DFT results

## Si(111) with one H on each top Si atom, etch step (*Si)SiH(OH)2 + HF(g) + H2O(g) → *SiH + H2O(g) + SiHF(OH)2(g) (HF breaking the last Si-Si back bond, with H2O as the proton's relay), cell area 1.15 nm²
transition-state theory on HSE06-D3(BJ)//r2SCAN+rVV10 results
remark: r2SCAN+rVV10 missed its lab check on barriers; a lower path may exist
log10 k (k in s⁻¹) at 25 °C, starting from the adsorbed state: -19.3
log10 k (k in s⁻¹) at 250 °C, starting from the adsorbed state: -6.1
log10 k (k in s⁻¹) at 600 °C, starting from the adsorbed state: 0.9

## α-cristobalite SiO2(101) with 4.9 Q3 silanols (single Si-OH) per nm², reaction O-SiH2(NHtBu)* → O-SiH2(NH2)* + Me2C=CH2 (alkene elimination; following O-H* + SiH2(NHtBu)2 → O-SiH2(NHtBu)* + tBuNH2; the grafted Si is bonded to one O of the surface), surface supercell of 1.63 nm²
transition-state theory on ωB97M-V//r2SCAN+rVV10 with a CCSD(T) cluster correction results
remark: not checked against measurements
lg(k/s⁻¹) at 100 °C: -15.7
lg(k/s⁻¹) at 200 °C: -9.6
lg(k/s⁻¹) at 300 °C: -5.6
lg(k/s⁻¹) at 400 °C: -2.8

## β-Si3N4(0001) with 6.0 NH2 and 6.0 NH per nm², reaction N-Zr(C5H5)(NMe2)2* + NH3 → N-Zr(C5H5)(NH2)(NMe2)* + HNMe2 (co-reactant's ligand exchange; following N-H* + ZrCp(NMe2)3 → N-Zr(C5H5)(NMe2)2* + HNMe2; the grafted Zr is bonded to one NH of the surface), 1.50 nm² cell
transition-state theory on ωB97M-V//r2SCAN+rVV10 results
remark: r2SCAN+rVV10 missed its lab check on barriers
log10 k (s⁻¹) for barrier crossing from the adsorbed state, 300 °C: 7.1
log10 k (s⁻¹) for barrier crossing from the adsorbed state, 400 °C: 8.0

## Si(001)-2x1:H containing one Ge atom in the subsurface position right below the reaction site, reaction Si3H8(g) + H* → SiH3* + Si2H6(g) (exchange with a surface group; the molecule's Si atom gives one of its own H atoms to the leaving group, and takes the surface's) at a surface Si atom, surface supercell of 2.36 nm²
transition-state theory on rev-vdW-DF2//r2SCAN+rVV10 results
remark: not checked against measurements; a higher saddle may lie on the way; a lower path may exist
log10 k (s⁻¹) for barrier crossing from the adsorbed state, 800 °C: 4.7
log10 k (s⁻¹) for barrier crossing from the adsorbed state, 1000 °C: 5.9